## CsMnI3 [P63/mmc], +1.2% shear strain between [1-100] and [0001]
MACE-MPA-0 (machine-learned potential) results
strain energy: 0.028 meV per atom
τ_shear: 0.018 GPa

## SnMgSTe [R3m, no. 160], -0.5% isotropic strain within the (0001) plane
rev-vdW-DF2 results
mean atomic volume: 25 Å3/atom